Computed values

the reaction CH3C(CH2)C(CH2)CH2* + O* → CH3C(CH)C(CH2)CH2* + OH* on Ru(10-15); rev-vdW-DF2 (remark: not checked against measurements); reaction energy relative to isolated adsorbed species, without coadsorbate interactions 0.24 eV
surface reaction CH<sub>3</sub>CH_ads → CH<sub>2</sub>CH_ads + H_ads on single-crystal Mo(321); optB88-vdW//rev-vdW-DF2 (remark: not checked against measurements); reaction energy relative to isolated adsorbed species, without coadsorbate interactions -0.76 eV